Computed values

1. Ru2LaSb2 (Cmme, orthorhombic): HISS electronic DOS in a window of about ±0.4 eV centered on the Fermi energy 0.421 states/eV per atom
2. HfTi2BaO6 (Pmn21, orthorhombic): r2SCAN largest single-site spin moment (m_max) 0.720 μ_B
3. NiCdCs2F6 (Fm-3m, cubic), Zn_Cd, 1 out of 4: PBEsol+U (remark: not the ground state) computed widest DOS gap near the Fermi level EF 3.606 eV, computed energy separation between the highest filled and lowest empty states 3.606 eV
4. SnCa2Te3(100) surface (Immm, orthorhombic), 8.9 Å thick layer: HISS (remark: doubtful: it includes the strain energy of another functional's geometry) surface energy 0.5 J/m2